Computed values

- Zr6CN3 in R3: DFT (r2SCAN) theoretical density 6.79 g/cm^3, energy relative to the most stable decomposition products 86 meV atom⁻¹, cohesion energy 6.97 eV/atom, density of states at the Fermi energy 0.61 per eV per atom
- MgHfN2 in I41/amd: DFT (r2SCAN) volume 11 A^3/atom
- Ru2TaIn in Fm-3m: r2SCAN+rVV10 formation energy per atom -0.4 eV/atom
- CsHf2N6Sc3 in P-3m1: DFT (r2SCAN) G 104 GPa, Young's modulus (Y) 259 GPa
- Ge3HgI12Zn2 in Pm: DFT (r2SCAN) volume 40 A^3/atom
- Au2F8Sr in P2/c: r2SCAN+rVV10 interlayer sliding barrier 2.02 meV Å⁻², sliding barrier ΔE_slide (larger value if there are two inequivalent gaps) 2.02 meV Å⁻²
- Hf4O16SbZr3 in P1: DFT (r2SCAN) formation energy per atom -3.4 eV/atom
- Rh4Sr3 in Immm: DFT (PBEsol) theoretical density 6.45 g/cm^3, energy relative to the most stable decomposition products 146 meV atom⁻¹, density of states at the Fermi energy 0.96 per eV per atom